DFT results

## reaction Rh(acac)(cod)(g) + 3/4 AlH3(N(CH3)3)(g) → Rh(s) + 3/4 AlH3(g) + CH2CO(g) + 23/4 C2H4(g) + 3/4 HCN(g) + CO(g), acac: acetylacetonate, cod: 1,5-cyclooctadiene
ωB97M(2) with measured sublimation enthalpies results
remark: the same calculation in ωB97M-V missed its lab check
reaction enthalpy at 298 K: 7.01 eV

## overall ALD reaction Ru(CH2CHCHCH2)(CO)3(g) + 11 N2O(g) → Ru(s) + 7 CO2(g) + 3 H2(g) + 11 N2(g)
ωB97M(2) with measured sublimation enthalpies results
remark: the same calculation in ωB97M-V missed its lab check
reaction enthalpy at 298 K: -33.43 eV

## reaction 5/2 [Al(N(CH3)2)3]2(g) + TaCl5(g) → Ta(s) + 5 Al(N(CH3)2)2Cl(g) + 5 CH3NCH2(g) + 5/2 H2(g)
ωB97M-V with measured sublimation enthalpies results
remark: this method missed its lab check
reaction enthalpy at 298 K: 9.69 eV

## reaction Ir(C2H4)2Cp(g) + 23/2 H2(g) → Ir(s) + 9 CH4(g)
ωB97M(2) with measured sublimation enthalpies results
remark: the same calculation in ωB97M-V missed its lab check
reaction enthalpy at 298 K: -9.01 eV

## reaction Mo(N(CH3)2)4(g) + 4 (CH3)2NNH2(g) → Mo(s) + 4 CH3NCH2(g) + 8 HCN(g) + 14 H2(g)
CCSD(T) with measured sublimation enthalpies results
reaction enthalpy at 298 K: 9.45 eV

## reaction Al(CH3CH(CH2)CH3)3(g) + Ir(acac)(CO)2(g) → IrAl(s) + CH3C(O)CHCCH2(g) + 2 CH3C(CH2)CH3(g) + CH3CCH(g) + 3 CO(g) + 4 H2(g), acac: acetylacetonate
CCSD(T) with measured sublimation enthalpies and rev-vdW-DF2's formation energy of the solid results
reaction enthalpy at 298 K: 5.99 eV

## reaction Sc(acac)3(g) + 6 AlH3(N(CH3)3)(g) → Al3Sc(s) + 3 AlH2(acac)(g) + 6 N(CH3)3(g) + 6 H2(g), acac: acetylacetonate
ωB97M-V with measured sublimation enthalpies and rev-vdW-DF2's formation energy of the solid results
remark: this method missed its lab check
reaction enthalpy at 298 K: 1.32 eV

## reaction [RuCl2(CO)3]2(g) + 5/2 Si2H6(g) → Ru2Si3(s) + 2 SiCl2(g) + 6 CO(g) + 15/2 H2(g)
CCSD(T) with measured sublimation enthalpies and rev-vdW-DF2's formation energy of the solid results
reaction enthalpy at 298 K: -0.14 eV